r2SCAN+rVV10 gives a rearranged variant of OH/a-Al₂O₃ after 0.9 Cl-for-OH substitutions per nm² (surface unit cell of 1.11 nm²) (remark: from a provisional projection; one patch of a glass that a learned potential made) a mean Cl-Al ICOHP for added Cl bonded to 1 Al of -6.74 eV and a ⟨ICOBI⟩(Cl–Al), added Cl, CN_Al = 1 of 0.76.
r2SCAN+rVV10 predicts that initially bare Al(110), after adsorbing 1.1 Cl per nm² (0.90 nm² cell) (remark: from a provisional projection) has a mean Cl-Al ICOHP for added Cl bonded to 1 Al of -6.59 eV and a ⟨ICOBI⟩(Cl–Al), added Cl, CN_Al = 1 of 0.81.
r2SCAN+rVV10 predicts that initially clean AlN(10-10) with 2.2 nm⁻² of N replaced, each by 3 Cl (surface unit cell of 0.93 nm²) (remark: from a provisional projection) has a mean Cl-Al ICOHP for added Cl bonded to 2 Al of -4.67 eV and a ⟨ICOBI⟩(Cl–Al), added Cl, CN_Al = 2 of 0.54.